Calculated properties

Compound  Space group  Functional  Remark  Result
Br$_7$FeTe  P1  r2SCAN+U+rVV10 shifted to the HSE06 gap  -  refractive index at 589 nm in a direction 39° from the b axis 2.34; n(589 nm) at 23° from c 2.38; 589 nm refractive index along an indicatrix axis inclined at 30° to a 2.41
CdCl$_5$NaTl$_2$  Cmc2$_1$  r2SCAN+rVV10  -  chlorine 3p band centre (filled states only, valence band top at zero) -2.08 eV
La2Ni2Ge  C2/c  r2SCAN meta-GGA  -  single-crystal elastic constant C44 34.0 GPa; single-crystal elastic constant C55 29.9 GPa; single-crystal elastic constant C66 31.5 GPa; single-crystal elastic constant C15 -3.1 GPa; single-crystal elastic constant C25 9.6 GPa; single-crystal elastic constant C35 -1.3 GPa
Ir$_2$ScZn  P4/mmm  r2SCAN meta-GGA  -  single-crystal elastic constant C11 274 GPa; single-crystal elastic constant C12 142 GPa; single-crystal elastic constant C13 183 GPa; single-crystal elastic constant C33 226 GPa; single-crystal elastic constant C44 94.2 GPa; single-crystal elastic constant C66 121 GPa
Nd3FeGaS7  P63  r2SCAN meta-GGA  -  electron effective mass along the c axis 2.0 m_0
Fe$_2$O$_9$Sr$_3$Te  P$\bar{3}$c1  r2SCAN meta-GGA  -  average on-site plus induced spin moment μ$_s$ per Fe 4.7 μ_B
CuZnAs2O7  P21/c  r2SCAN+U  -  theoretical smallest direct band-gap energy E$_g$,dir 2.57 eV
Remeika phase Pr$_3$Rh$_4$Sn$_{13}$  -  r2SCAN meta-GGA  4f levels left out  theoretical bandgap energy 0.00 eV
Ti6CoSn2  P-62m  r2SCAN meta-GGA  -  mean atomic volume 17.5 Å³ per atom
As$_3$BiTe$_4$Y$_8$  R$\bar{3}$m  r2SCAN+rVV10  -  As quadrupolar coupling constant C$_Q$ (absolute value) 6.40 MHz; highest nuclear quadrupole resonance frequency of arsenic 3.63 MHz
Rb2PdTe2  Immm  HSE06 hybrid DFT  -  theoretical smallest direct band-gap energy E$_g$,dir 2.05 eV; theoretical band gap with SOC 0.97 eV; theoretical minimum direct band gap with spin-orbit coupling 1.96 eV
Cu5AgZn6  Cmmm  r2SCAN meta-GGA  -  absorption cross section per unit volume of a small sphere in water from 400 to 700 nm 23 μm²/μm³; absorption cross section per unit volume of a small sphere in water from 700 to 1350 nm 0.49 μm²/μm³